DFT (r2SCAN) gives B on Si's site next to F on C's site in 4H-SiC (space group P63mc) (4H polytype, charge +2, on the Si site with 4 C at 1.88 to 1.89 Å and the C site with 4 Si at 1.88 to 1.90 Å) (remark: such values missed their lab check) an initial-state C 1s core-level binding energy shift relative to the pristine crystal, averaged over 2 atoms at 3.2 Å from the defect center (higher value of 2 inequivalent site types at that distance) of 1.05 eV, an initial-state Si 2p core-level binding-energy shift relative to the perfect crystal, averaged over 3 atoms 3.8 Å from the defect center of 0.60 eV, an initial-state C 1s core-level binding-energy shift relative to the perfect crystal, averaged over 2 atoms 3.8 Å from the defect center of 1.11 eV and an initial-state C 1s core-level binding-energy shift relative to the perfect crystal, averaged over 2 atoms 4.0 Å from the defect center of 0.95 eV.

DFT (r2SCAN) gives the N-O pair (N_C–O_C) in cubic C (space group Fd-3m) (net charge -1 e) (remark: such values missed their lab check) an initial-state ΔEB(C 1s) w.r.t. perfect crystal (avg. of 2 atoms at r = 2.8 Å from defect center, lower-valued of 2 site types at this r) of -1.46 eV, an initial-state chemical shift of the carbon 1s binding energy, referenced to the perfect lattice, for the atom with the higher value of 2 distinct kinds lying 2.8 Å from the centre of the defect of -0.86 eV, an initial-state C 1s BE shift vs. pristine bulk (one atom, 3.1 Å from defect center) of -0.65 eV, an initial-state C 1s core-level binding-energy shift relative to the perfect crystal, averaged over 4 atoms 3.2 Å from the defect center of -0.77 eV, an initial-state C 1s BE shift vs. pristine bulk (one atom, 3.3 Å from defect center) of -1.38 eV and an initial-state C 1s core-level binding-energy shift relative to the perfect crystal, averaged over 2 atoms 4.3 Å from the defect center of -1.15 eV.